Calculated properties

* bare W(110) surface, AlCl3 adsorbed on a full inhibitor layer of aniline (bound by aniline → C6H6N* + ½ H2; 2.0 per nm²), 1.48 nm² supercell: transition-state theory on optB88-vdW//r2SCAN+rVV10 (remark: not checked against measurements; with estimated vibrations) Arrhenius Ea for molecular desorption at 250 °C 2.40 eV, lg(k_des/s⁻¹), molecular desorption, T = 150 °C -11.9, lg(k_des/s⁻¹), molecular desorption, T = 250 °C -6.4, lg(k_des/s⁻¹), molecular desorption, T = 350 °C -2.7
* methylated amorphous SiO2 (a model of SiOCH), with 2.8 Si-CH3 and 1.4 OH per nm², MoCl5 adsorbed on a full inhibitor layer of butylphosphonic acid (bound by BuPO3H2 + OH* → PC4H10O3* + H2O; 0.7 per nm²), 1.45 nm² cell: transition-state theory on HSE06-D3(BJ)//r2SCAN+rVV10 (remark: not checked against measurements; one patch of a glass that a learned potential made; the slab may have a lower form; with estimated vibrations) Arrhenius Ea for molecular desorption at 400 °C 1.49 eV, lg(k_des/s⁻¹), molecular desorption, T = 250 °C 3.4, lg(k_des/s⁻¹), molecular desorption, T = 400 °C 6.6, lg(k_des/s⁻¹), molecular desorption, T = 550 °C 8.6
* amorphous Si₃N₄ surface with 4.3 NH₂ nm⁻² and 4.3 NH nm⁻², HfCl4 adsorbed on a full inhibitor layer of 1,2-ethanedithiol (bound by ethanedithiol + NH2* → C2H5S2* + NH3; 3.4 per nm²), less one molecule per cell,, 1.16 nm² supercell: transition-state theory on r2SCAN+rVV10 (remark: not checked against measurements; one patch of a glass that a learned potential made; the reference layer relaxed to a lower form; the slab has a lower form; with estimated vibrations) Arrhenius Ea for molecular desorption at 250 °C 1.16 eV, log10 of the frequency factor for molecular desorption in s⁻¹ at 250 °C 17.4, lg(k_des/s⁻¹), molecular desorption, T = 150 °C 3.5, lg(k_des/s⁻¹), molecular desorption, T = 250 °C 6.2, lg(k_des/s⁻¹), molecular desorption, T = 350 °C 8.0
* bare Ru(0001) surface, HfCl4 adsorbed on a full inhibitor layer of C6H6 (bound by C6H6 → C6H6*; 2.5 per nm²), less one molecule per cell,, 1.57 nm² supercell: transition-state theory on rev-vdW-DF2//r2SCAN+rVV10 (remark: not checked against measurements; the inhibitors move aside, over an unknown barrier; with estimated vibrations) Arrhenius Ea for molecular desorption at 250 °C 2.20 eV, lg(k_des/s⁻¹), molecular desorption, T = 150 °C -9.3, lg(k_des/s⁻¹), molecular desorption, T = 250 °C -4.2, lg(k_des/s⁻¹), molecular desorption, T = 350 °C -0.8
* amorphous Al₂O₃ with 7.2×10¹⁴ OH/cm², tricarbonyl(trimethylenemethane)ruthenium adsorbed on a full inhibitor layer of (dimethylamino)trimethylsilane (bound by SiMe3(NMe2) + H* → SiC3H9* + C2H7N; 2.7 per nm²), less one molecule per cell,, 1.11 nm² supercell: transition-state theory on HSE06-D3(BJ)//r2SCAN+rVV10 (remark: not checked against measurements; one patch of a glass that a learned potential made; the slab has a lower form; with estimated vibrations) Arrhenius Ea for molecular desorption at 250 °C 0.70 eV, lg(k_des/s⁻¹), molecular desorption, T = 150 °C 9.2, lg(k_des/s⁻¹), molecular desorption, T = 250 °C 10.8, lg(k_des/s⁻¹), molecular desorption, T = 350 °C 11.9
* bare Mo(110), MoO2Cl2 adsorbed on a full inhibitor layer of hexafluoroacetylacetone (enol) (bound by Hhfac → C5HO2F6* + ½ H2; 2.6 per nm²), less one molecule per cell,, 1.54 nm² cell: transition-state theory on r2SCAN+rVV10 (remark: not checked against measurements; with estimated vibrations) Arrhenius Ea for molecular desorption at 400 °C 3.87 eV, log10 of the frequency factor for molecular desorption in s⁻¹ at 400 °C 18.2, lg(k_des/s⁻¹), molecular desorption, T = 250 °C -19.2, lg(k_des/s⁻¹), molecular desorption, T = 400 °C -10.8, lg(k_des/s⁻¹), molecular desorption, T = 550 °C -5.6
* clean TiN(100), bis(tert-butylimido)bis(dimethylamido)molybdenum adsorbed on a full inhibitor layer of bis(dimethylamino)dimethylsilane (bound by SiMe2(NMe2)2 → SiC4H12N* + C2H6N*; 1.1 per nm²), 1.78 nm² supercell: transition-state theory on r2SCAN+rVV10 (remark: not checked against measurements; with estimated vibrations) Arrhenius Ea for molecular desorption at 250 °C 0.79 eV, log10 of the frequency factor for molecular desorption in s⁻¹ at 250 °C 19.7, lg(k_des/s⁻¹), molecular desorption, T = 150 °C 10.3, lg(k_des/s⁻¹), molecular desorption, T = 250 °C 12.1